First-principles data

Zn(C2H5)(dmap) adsorbed on Cu(111), dmap: 1-dimethylamino-2-propoxide by RPBE//rev-vdW-DF2 (remark: the same calculation in rev-vdW-DF2 missed its lab check) => adsorption energy (negative if bound) 0.15 eV, formation energy (against Zn(s), CH4(g), H2O(g), NH3(g) and H2(g)) 7.84 eV
adsorbed HfCl$_4$ on a hydroxylated monoclinic ZrO$_2$($\bar{1}$11) slab with 2.3 terminal OH, 2.3 bridging OH and 2.3 H$_2$O per square nanometre, intact molecule, surface coverage 0.75 nm^-2 by r²SCAN+rVV10 (remark: not checked against measurements; a bond of the surface opens) => adsorption energy (negative if bound) -2.91 eV
amorphous oxide with a metal composition of In:Ga:Zn = 10:1:1, O atom (of a hydroxyl; neighbours In at 2.07 Å (which has 6 O), In at 2.26 Å (6 O); H at 0.984 Å; 0.98 Å from the defect) at interstitial H (charge +1; as a hydroxyl; nearest metals Ga at 2.4 Å, In at 2.6 Å, In at 2.9 Å, In at 3.1 Å and In at 3.3 Å) by r²SCAN ΔSCF (remark: a learned potential made the glass; includes a lasting rearrangement of the glass; without the cell's charged background, about 0.2 eV higher per unit of positive charge) => core-level O 1s binding-energy shift (relative to its element's mean in the defect-free film) 1.20 eV
the reaction CH2CO* → CHCO* + H* on Ni(111) by RPBE//rev-vdW-DF2 => activation barrier from the adsorbed reactant 0.49 eV, energy of the transition state relative to the gas-phase reactant 0.09 eV
non-crystalline Al$_2$O$_3$ carrying 7.2 OH per nm² of surface, O atom (in CO2; bonded to C; accepting 2 H bonds from O) of reacted CO2 (turned into CHO3 (with OH from the slab, on Al)), θ = 0.90 nm⁻² by r²SCAN ΔSCF on r²SCAN+rVV10 geometries (remark: not checked against measurements; one small patch, and a learned potential made the glass; the surface is metastable, as it has a lower form; other products may be lower) => core-level O 1s binding-energy shift (relative to O bonded to C in gaseous CO2) -4.13 eV, initial-state part of the O 1s shift (relative to O bonded to C in gaseous CO2) -2.28 eV, final-state (screening) part of the O 1s shift (relative to O bonded to C in gaseous CO2) -1.85 eV
180° wall with an (010) wall plane in the polar o-phase (Pca2_1) of Hf$_{0.750}$Ce$_{0.250}$O$_2$, wall without reversal of the tetragonal pattern, polar layer facing polar layer, one random supercell of 216 sites by LDA on r²SCAN+rVV10 geometries (remark: not checked against measurements; the walls aren't all flat) => wall energy 60 mJ/m²
electron-induced loss of a singly charged chlorine cation from gas-phase CClI$_2$ leaving neutral CI$_2$ and 2 free electrons by r²SCAN-D4//ωB97X-D3(BJ) (remark: not checked against measurements) => thermochemical threshold energy at 0 K 16.23 eV
yttrium aluminum garnet (Al$_5$Y$_3$O$_{12}$), sulfur substitutional on oxygen by G₀W₀@r²SCAN + r²SCAN relaxation energies (remark: an unsure finite-size correction; the host's gap may be too narrow; not converged with the cell's size; not checked against measurements) => transition level above valence band (+6/+4) 1.40 eV, transition level above valence band (+4/+2) 1.95 eV
gas-phase reaction AsH2Ph → AsH2 + Ph by CCSD(T)//PBE0-D3(BJ) (remark: not checked against measurements) => bond dissociation enthalpy at 298 K 305.8 kJ/mol
gas-phase dissociation MnCp(OH)⁺ → Mn(OH)⁺ + Cp by ωB97M-V//ωB97X-D3(BJ) (remark: not checked against measurements) => dissociation energy at 0 K 2.94 eV
amorphous InGaZnO$_4$ generated with a cooling rate of 3 K/ps, In atom (bonded to 6 O; 3.91 Å from the defect) at an O vacancy holding one H (charge -1; as H on metal; the missing O was bonded to 2 In and 1 Ga; nearest metals Ga at 1.7 Å, In at 1.8 Å, In at 2.2 Å, Ga at 3.3 Å and Zn at 3.5 Å) by r²SCAN (remark: such values missed their lab check, which had only other elements; a learned potential made the glass; it may ionize in a larger cell; metals trap two of the electrons, and in HSE06 such forms are almost never as stable as charge +1) => quadrupole coupling C_Q of ¹¹⁵In 101 MHz, field-gradient asymmetry η 0.45
the gas-phase oxidative addition MoCp2 + H2 → MoH2Cp2 by PW6B95-D3(BJ)//ωB97X-D3(BJ) (remark: the same calculation in ωB97M-V missed its lab check on transition metals' reaction enthalpies) => reaction enthalpy at 298 K -112.7 kJ/mol